DFT results

compound & space group & system & functional & remark & result & experimental value \\
\hline
BiSbSTe$_{2}$ & Cm & 2D slab, 1L & rSCAN & doubtful & valence band maximum below the vacuum level 5.3 eV & - \\
TiPtNiZn & I-4m2 & Nb at the Ti position, 1 out of 8 & PBEsol & - & near-Fermi-level density of states (DOS, window half-width ≈ 0.4 eV) 0.702 states/eV per atom & - \\
TaSi$_{4}$C$_{5}$ & P3m1 & Ga at the Ta position, 1 out of 4 & r2SCAN & - & near-Fermi-level density of states (DOS, window half-width ≈ 0.4 eV) 0.075 states/eV per atom & - \\
Ca2TiPd3Sb4 & C222 & P substituting for Sb (site 1 of 3), 1 in 12 & PBEsol & doubtful & net magnetic moment of the simulation cell (spin only) 0.057 μ_B; maximum local spin moment 0.017 μ_B & - \\
LaAu2GaSi & P4/nmm & (100) surface, 10.8 Å film & PBEsol & - & work function φ 4.1 eV & - \\
Co$_{5}$Ga$_{6}$ & C2/m & neutral Ga vacancy (12-fold site), 33-atom supercell & PBEsol & - & near-Fermi-level density of states (DOS, window half-width ≈ 0.4 eV) 0.572 states/eV per atom & - \\
Ti$_{6}$CuGa$_{2}$ & P-62m & neutral Ga vacancy, supercell size: 27 atoms, reference: pure elements & PET-OMat-S (machine-learned potential) & - & formation energy E$_{f}$ 2.7 eV & - \\
Sr$_{2}$Li$_{2}$CuAgO$_{4}$ & C2 & - & HSE06 & - & mixing energy relative to SrLiCuO$_{2}$ and SrLiAgO$_{2}$ in the P-4m2 structure -11.34 meV per atom & - \\
TiSnSe$_{4}$ & P2/c & 2D slab, 1L & HSE06+D3 & - & calculated smallest valence-to-conduction band gap at the same k-point 1.089 eV & - \\
Co$_{7}$Si & Fm-3m & Sb at the Si position, 1 out of 4 & HSE06 & doubtful: it includes the strain energy of another functional's geometry & energy of substitution 1.0 eV & - \\
15R-SiC & R3m & Au substituting for Si (site 2 of 5), 1 in 20 & HSE06 & - & calculated widest gap in the density of states around E$_{F}$ 0.799 eV; calculated energy of the lowest unoccupied state relative to the highest occupied state 0.000 eV & undoped SiC (15R, R3m): band gap 3.0 eV (indirect) \\
SrHOI & P6$_{3}$mc & Te at the I position, 1 out of 8 & PBEsol & doubtful: the moment doesn't fit the electron count, so bands are partly filled on this k-mesh & net magnetic moment of the simulation cell (spin only) 0.778 μ_B; maximum local spin moment 0.402 μ_B & - \\